Calculated properties

We ran GGA-PBEsol on TeMoO6 (space group P4mm) and found that its mean electronic relative permittivity is 5.775 and its long-wavelength refractive index (mean over directions) is 2.403.